## Zr2VAl3 [P4/mmm]
DFT (r2SCAN) results
mass density: 4.90 g/cm3
energy relative to the most stable decomposition products: 150 meV per atom
E_coh: 4.85 eV/atom
electronic density of states at the Fermi level N(E_F): 0.72 per eV per atom

## orthorhombic MgZnTa4O12(010) surface [Cmmm, #65]
DFT (r2SCAN) results
surface energy: 0.99 J m⁻²

## trigonal HfGa2Al(20-21) surface [P-3m1, #164]
DFT (r2SCAN) results
surface energy: 0.75 J m⁻²

## CrB-type YGe(010) surface, slab: large
RPBE results
E_ads(H) from RPBE: -0.36 eV